DFT results

According to rev-vdW-DF2, CH₂CCHC* dissociation to CH₂C* + CHC* on Ni₂Al₃(10-11)-Al (remark: not checked against measurements) has a reaction energy E_rxn, non-interacting separate adsorbates of 0.15 eV.

According to RPBE//r²SCAN+rVV10, the etch step (*O)3Si(OH) + HF(g) + NH3(g) → (*O)2SiF(OH) + *OH + NH3(g) (HF breaking the Si-O back bond, with NH3 as the proton's relay) on a-SiO₂ with a free-OH surface coverage of 1.4 groups/nm² (initial d(Si-O) = 1.62, 1.63, 1.65, 1.66 Å at the reacting Si, 1.66 Å bond broken, cell area 1.45 nm²) (remark: not checked against measurements; one patch of a glass that a learned potential made; one site of one small amorphous model; other bonds change too; the surface is metastable, as it has a lower form) has an energy of the separated products relative to the separated reactants of -1.25 eV and an energy required to desorb the volatile reaction product of 0.39 eV.

According to r²SCAN+rVV10//rev-vdW-DF2, the reaction Mo(Cp)* → Mo* + (Cp)* on Si-terminated Mo5Si3(110) (remark: this method puts whole depositions too far uphill) has a reaction energy E_rxn, non-interacting separate adsorbates of 2.72 eV.

At the r²SCAN+rVV10//rev-vdW-DF2 level, the reaction Al(N(CH3)2)2* → Al(N(CH3)2)* + N(CH3)2* on Al/Cu-terminated θ-CuAl2(101) (remark: this method puts whole depositions too far uphill) shows a reaction energy E_rxn, non-interacting separate adsorbates of -0.28 eV.

According to rev-vdW-DF2, the splitting of adsorbed N(CH₃)₂ into adsorbed CH₃NCH₂ and one hydrogen adatom on Si-terminated NbSi₂(10-12) with silicon predeposited at an areal density of 13.7 atoms/nm² (A = 1.53 nm²) (remark: not checked against measurements; the surface itself rearranges; the layer rearranges into a higher form than its reference, and a lower one may exist; the layer rearranges into a lower form than its reference; the layer has a lower arrangement that the search missed) has a reaction energy E_rxn, non-interacting separate adsorbates of -0.08 eV.

At the RPBE//rev-vdW-DF2 level, the reaction Ni(CH2CHCH2)* → Ni(CH2CHCH)* + H* on Ni(111) (remark: this method puts whole depositions too far uphill) shows a reaction energy E_rxn, non-interacting separate adsorbates of 0.66 eV.

At the rev-vdW-DF2 on r²SCAN+rVV10 geometries level, the reaction Hf-O + H2 → Hf-H + H-O of one molecule with one Hf-O bond in HfAl₂O₅ (amorphous) (one representative bond of length 2.11 Å between the attacked Hf (bound to 7 O) and the departing O (bound to 2 Al and 1 Hf, at 100° and 101° to the bond)) (remark: the same calculation in r2SCAN+rVV10 missed its lab check on reaction energies; a learned potential made the glass; other bonds change too; the search is unsure in glasses with a metal; the attacked bond doesn't fully break) shows an energy of reaction from the separated gas molecule and glass, negative when energetically favored of 2.24 eV.

At the rev-vdW-DF2 level, the dissociation of adsorbed HCOOH into adsorbed COOH and H on CH₂CHCH₂-precovered Ir(111) (2.9 CH₂CHCH₂ per nm²) (A = 1.03 nm²) (remark: not checked against measurements) shows a reaction energy E_rxn, non-interacting separate adsorbates of -0.77 eV.

According to optB88-vdW//rev-vdW-DF2, the reaction CH3CH2CH3* → CH3CHCH3* + H* on Ni/Si-terminated NiSi(010) (axes b < a < c) (remark: not checked against measurements) has a reaction energy E_rxn, non-interacting separate adsorbates of -0.48 eV.

According to PBE0-D3(BJ) on r²SCAN+rVV10 geometries, the reaction Ta-N + CH3OH → Ta-OCH3 + H-N of one molecule with one Ta-N bond in Ta₃N₅ (amorphous) (one 1.91 Å bond screened for low product energy, nearest neighbours 6 N for the attacked Ta and 3 Ta for the leaving N, whose remaining bonds lie 95° and 112° from this one) (remark: the same calculation in r2SCAN+rVV10 missed its lab check on reaction energies; a learned potential made the glass; other bonds change too; the search is unsure in glasses with a metal; the molecule falls apart with no barrier; the attacked bond doesn't fully break) has an energy of reaction from the separated gas molecule and glass, negative when energetically favored of -0.17 eV.

According to rev-vdW-DF2//r²SCAN+rVV10, the etch step (*Ge)(*Si)(*SiH)GeH + H2O2(g) → (*Ge)(*SiH)GeH(OH) + *Si(OH) (H2O2 breaking the Ge-Si back bond) on Si₀.₅Ge₀.₅(100)-2×1 with one H saturating the dangling bond of each dimer atom (at the Ge initially bonded to H (1.54 Å), Si (2.40 Å), Si (2.46 Å) and Ge (2.44 Å), breaking its 2.40 Å bond, 1.22 nm² cell) (remark: not checked against measurements; one random arrangement of the alloy) has an energy of the product state with respect to the non-interacting reactants of -3.40 eV.

According to r²SCAN+rVV10//rev-vdW-DF2, HF* dissociation to F* + H* on Si-terminated tetragonal MoSi₂(112) at a preadsorbed F density of 9.7 nm⁻² (A = 1.24 nm²) (remark: not checked against measurements; the surface itself rearranges; may include a further rebuilding of the surface) has a reaction energy E_rxn, non-interacting separate adsorbates of -0.79 eV.

According to r²SCAN on r²SCAN+rVV10 geometries, the reaction In-O + NH3 → In-NH2 + H-O of one molecule with one In-O bond in In₂O₃ (amorphous) (one 2.15 Å In–O bond selected for low product energy, attacked In with 6 O neighbours, leaving O with 4 In neighbours at 95°, 103° and 124° to the bond) (remark: the same calculation in r2SCAN+rVV10 missed its lab check on reaction energies; a learned potential made the glass; other bonds change too; the search is unsure in glasses with a metal) has an energy of reaction from the separated gas molecule and glass, negative when energetically favored of 0.42 eV.

At the r²SCAN+rVV10 level, the reaction P=O + H2 → P(H)-OH of one molecule with one P=O bond in phosphosilicate glass with one P to eight Si (modelled as Si32P4O74) (at one 1.45 Å bond picked for a low transition state, with the attacked P bonded to 4 O, and the double bond's O to 1 P) (remark: this method missed its lab check on reaction energies; the glass is a bond-switching model) shows an energy of reaction from the separated gas molecule and glass, negative when energetically favored of 0.54 eV.

According to RPBE//r²SCAN+rVV10, the reaction SiH2(g) + H* → SiH3* (insertion in a surface bond) at a surface In atom on hydrogen-covered InN(0001) (H-covered to 0.75 monolayer, 1.30 nm² periodic surface cell) (remark: not checked against measurements; a structure isn't fully relaxed; the path's product lies well above the lowest) has an overall reaction energy, from the separated reactants to the product of -1.49 eV.

At the RPBE//rev-vdW-DF2 level, the reaction Ru(EtCp)2* → Ru(cyclo[C(CH2CH2)CHCHCHCH])(EtCp)* + H* on Al/Ru-terminated RuAl(110) (remark: this method puts whole depositions too far uphill; an adsorbate's ring lies on the surface, and has nearly left its metal) shows a reaction energy E_rxn, non-interacting separate adsorbates of -0.35 eV.

At the r²SCAN+rVV10 level, the ligand transfer F* + HCl → Cl* + HF, which hands Cl to the added Ga atom (originally bonded to 6 F) on (01-12) GaF₃ with one additional GaF₃ unit (cell area 2.01 nm²) (remark: not checked against measurements; a surface atom is also pulled from its site; the product has a lower form) shows a net reaction energy including product desorption, relative to the separated reactants of 0.14 eV and a reaction energy of the product desorption step of 1.47 eV.

At the r²SCAN+rVV10//rev-vdW-DF2 level, cyclo[C(CH₃)(SiCl₃)CHCHCHCH]* → (MeCp)* + SiCl₃* on the Si-terminated HfSi(210) surface (axes b < c < a) (remark: not checked against measurements) shows a reaction energy E_rxn, non-interacting separate adsorbates of -2.15 eV.

According to HSE06-D3(BJ)//r²SCAN+rVV10, the etch step (*N)SiF3 + ClF3(g) → *N(ClF2) + SiF4(g) (ClF3 breaking the last Si-N back bond; once the site has reacted with 2 HF) on a-Si₃N₄ (4.3 F nm⁻², 4.3 NH nm⁻²) (four-coordinate Si site, Si-F = 1.57/1.58/1.58 Å and Si-N = 1.67 Å in the initial state, 1.67 Å bond dissociates, 1.16 nm² periodic cell) (remark: not checked against measurements; its edge-sharing tetrahedra may be unusually reactive; one patch of a glass that a learned potential made; one site of one small amorphous model; the surface is metastable, as it has a lower form) has an energy of the separated products relative to the separated reactants of -1.91 eV.

At the r²SCAN+rVV10//rev-vdW-DF2 level, the loss of one F atom from adsorbed SiFI₂ to the Co/Si-terminated CoSi₂(110) surface, leaving SiI₂* and F* (remark: not checked against measurements; an adsorbate has partly split) shows a reaction energy E_rxn, non-interacting separate adsorbates of 0.36 eV.

At the HSE06-D3(BJ)//r²SCAN+rVV10 level, the reaction PHC(CH3)3* → PH* + H* + CH2C(CH3)2(g) (β-hydride elimination; the group's β H atom goes to a surface Sb atom that is three or more bonds from its site) at two bonded surface atoms (Ga-PHC(CH3)3 and Sb-H) on otherwise bare GaSb(110) (surface supercell of 1.58 nm²) (remark: not checked against measurements) shows a reaction energy to the separated products of 3.26 eV, a ΔE_rxn (adsorbed products, before desorption) of 2.83 eV and an E_des (product) of 0.43 eV.

At the RPBE//rev-vdW-DF2 level, dissociation of adsorbed CH₂CCHCCH into CH₂CCHCC* and H* on Al-terminated NiAl(100) (remark: not checked against measurements) shows a reaction energy E_rxn, non-interacting separate adsorbates of 0.55 eV.

At the rev-vdW-DF2//r²SCAN+rVV10 level, the etch step (*As)2(*AsH)InF → the surface without it + InF(g) (InF leaving; once the site has reacted with 1 HF) on bare InAs(110) surface (cell area 1.57 nm²) (remark: not checked against measurements) shows a reaction energy to the separated products of 1.75 eV and a reaction energy of the product desorption step of 0.74 eV.

According to rev-vdW-DF2, SiCl₂N(CH₃)₂(ads) → N(CH₃)₂(ads) + SiCl₂(ads) on ScSi(010) (Sc/Si termination, cell axes c < a < b) (remark: not checked against measurements) has a reaction energy E_rxn, non-interacting separate adsorbates of -0.18 eV.

At the RPBE//rev-vdW-DF2 level, the reaction HCOOH* → COOH* + H* on Ru(10-15) precovered with 5.9 C2H5 per nm² (1.35 nm² cell) (remark: not checked against measurements; the layer rearranges into a higher form than its reference, and a lower one may exist; the layer rearranges into a lower form than its reference; the layer has a lower arrangement that the search missed; the search may have missed a lower arrangement of the layer) shows a reaction energy E_rxn, non-interacting separate adsorbates of -0.66 eV.

According to r²SCAN+rVV10//rev-vdW-DF2, HCOOH(ad) → CHOH(ad) + O(ad) on Cp/Rh(211) (Cp precoverage 1.7 × 10¹⁴ cm⁻²) (A = 1.78 nm²) (remark: not checked against measurements; the search may have missed a lower arrangement of the layer; the slab's lower magnetic state isn't used) has a reaction energy E_rxn, non-interacting separate adsorbates of -0.29 eV.

According to RPBE//rev-vdW-DF2, SiH₃CH₃(ads) → SiH₂CH₃(ads) + H(ads) on TiSi₂(111) (C54 phase, Si termination, Ti precoverage 17.6 nm⁻²) (A = 1.36 nm²) (remark: not checked against measurements; the program warned about an electronic state; an adsorbed state may be short-lived; it may split as it lands) has a reaction energy E_rxn, non-interacting separate adsorbates of -0.71 eV.

At the r²SCAN on r²SCAN+rVV10 geometries level, the reaction As-Se + HF → As-F + H-Se of one molecule with one As-Se bond in amorphous As2Se3 (at one 2.4 Å bond picked as typical, with the attacked As bonded to 3 Se, and the leaving Se to 2 As at an angle of 106° to the bond) (remark: the same calculation in r2SCAN+rVV10 missed its lab check on reaction energies; a learned potential made the glass) shows an energy of reaction from the separated gas molecule and glass, negative when energetically favored of 0.53 eV.

According to rev-vdW-DF2, the reaction Al(CH3)3* → Al(CH3)2* + CH3* on Al/Rh-terminated RhAl(110) precovered with 15.8 Rh per nm² (1.01 nm² cell) (remark: this method puts whole depositions too far uphill; a bond is so stretched that an adsorbate may be little more than its pieces; an adsorbed state may be short-lived; it may split as it lands) has a reaction energy E_rxn, non-interacting separate adsorbates of -0.12 eV.

According to rev-vdW-DF2, the reaction Al(C2H5)(MeCp)* → Al(MeCp)* + C2H5* on Al-terminated D023-ZrAl3(110) (remark: this method puts whole depositions too far uphill) has a reaction energy E_rxn, non-interacting separate adsorbates of -0.11 eV.

According to HSE06-D3(BJ)//r²SCAN+rVV10, the reaction SiF4(g) → SiF3* + F* (dissociative adsorption) at two neighbouring top atoms (bare Si and bare Si) on otherwise H-saturated 4H-SiC(0001) (surface supercell of 0.98 nm²) (remark: not checked against measurements; its electronic state is in doubt) has an overall reaction energy, from the separated reactants to the product of -3.12 eV.

At the PBE0-D3(BJ) on r²SCAN+rVV10 geometries level, the reaction Mg-O + HCl → Mg-Cl + H-O of one molecule with one Mg-O bond in MgSiO₃ (amorphous) (single 1.91 Å bond chosen for low ETS, 5 O around the attacked Mg, 1 Si and 2 Mg around the leaving O, whose other bonds make 88° and 170° with this one) (remark: the same calculation in r2SCAN+rVV10 missed its lab check on reaction energies; a learned potential made the glass; other bonds change too; the search is unsure in glasses with a metal; the molecule falls apart with no barrier; the attacked bond doesn't fully break) shows an energy of reaction from the separated gas molecule and glass, negative when energetically favored of -1.35 eV.